According to HSE06+D3(BJ), Ga₈TeSe₅S₂ (P1) has a computed widest gap near the Fermi level of 1.785 eV and a computed gap between filled and empty levels of 1.785 eV.
According to WC, Ga₅In₃P₇As (Pmm2) has a computed widest gap near the Fermi level of 0.906 eV and a computed gap between filled and empty levels of 0.906 eV.